Formula	Space group	Case	Theory	Remark	Result
Zr3C2O	C2/m	(010)-oriented surface, 4.9 Å thick layer	HSE06	-	theoretical band-gap energy 0.0 eV
CoNiCu	P4mm	(110)-oriented surface, 5.2 Å thick layer	optB88-vdW	-	density of states within about 0.2 eV of the Fermi energy 1.415 states/eV per atom; degree of spin polarisation around EF -75.52 %; maximum local spin moment 1.855 Bohr magnetons
SrRuSb2	P4/nmm	(100)-oriented surface, 10.9 Å thick layer	optB86b-vdW	doubtful: it includes the strain energy of another functional's geometry	surface energy per unit area 1.1 J/m²
BSi2As	I-42d	-	PET-MAD-S 1.6 (machine-learned potential)	without LO-TO splitting	top zone-centre optical mode 733 cm-1
Ga4N2PAs	Cm	(010)-oriented surface, 8.8 Å thick layer	LDA	-	conduction band minimum below the vacuum level 4.7 eV
Sr3Ta2TiO9	P-3m1	-	PBEsol	-	density of states within about 0.4 eV of the Fermi energy 0.221 states/eV per atom
Rb5K3Th2Se8	P1	-	r2SCAN	-	volume 40 A^3/atom
ScTi3	P63/mmc	neutral point defect Vac_{Sc}, 24-atom host supercell	vdW-DF3-opt1	-	density of states within about 0.4 eV of the Fermi energy 1.475 states/eV per atom
YNi2In	P63/mmc	(10-10) surface, 7.5 Å film	LDA	doubtful: it includes the strain energy of another functional's geometry	surface energy per unit area 1.8 J/m²
Sc2Mo2Cr7Co	Pm	far configuration	SCAN	-	density of states within about 0.4 eV of the Fermi energy 0.983 states/eV per atom
lutetium oxybromide	R-3m	isolated sheet, 1-layer-thick film	HSE06+BSE	doubtful	ground-state direct-exciton binding energy 0.965 eV; optical gap (lowest bright exciton) 4.503 eV
Hf2S3Se	P3m1	As substituting for S (site 1 of 6), 4.17% As	r2SCAN	doubtful: the moment doesn't fit the electron count, so bands are partly filled on this k-mesh	M_tot per cell 0.556 Bohr magnetons; maximum local spin moment 0.128 Bohr magnetons
MgIn2As2	P63/mmc	(11-20)-oriented surface, 8.1 Å thick layer	r2SCAN	-	mean nearest-neighbor separation 2.636 angstrom; distance between the top and bottom atomic planes of the slab 6.713 angstrom; closest atom–atom distance 2.582 angstrom
CsNaPH	P3m1	(11-20)-oriented surface, 15.2 Å thick layer	r²SCAN+D3(BJ)	-	ionization energy 3.0 eV
cadmium chloride	R-3m	isolated sheet, number of layers: 3	r²SCAN+D3(BJ)	-	mean nearest-neighbor separation 2.643 angstrom; thickness t measured between outermost atomic centres 14.65 angstrom; average interlayer distance d 5.878 angstrom
Pt6AgSn	P4/mmm	point defect Li_{Ag}, 1/4 substitution	r2SCAN	-	density of states within about 0.4 eV of the Fermi energy 0.782 states/eV per atom